We ran PBE+D3(BJ) on an ultrathin sheet of GaS in R3m, #160 (1 layer thick) and found that its E<sub>vac</sub> − E<sub>CBM</sub> is 3.77 eV.